{"formula": "amorphous InGaZnO4", "case": "O atom (neighbours Ga at 1.96 Å (which has 3 O), Ga at 2.00 Å (5 O), Zn at 2.04 Å (4 O), In at 2.30 Å (5 O); 2.87 Å from the defect) at an O vacancy (charge +1; the missing O was bonded to 1 In, 2 Ga and 1 Zn; nearest metals Ga at 2.0 Å, In at 2.4 Å, Ga at 2.5 Å, Ga at 2.8 Å and Zn at 2.9 Å)", "xc": "r2SCAN", "remark": "a learned potential made the glass; it may ionize in a larger cell; this form is never the stable one in HSE06", "s-like net spin within the atom's PAW radius [electrons]": 0.010, "p-electron spin moment of the atom within its PAW sphere [electrons]": 0.046}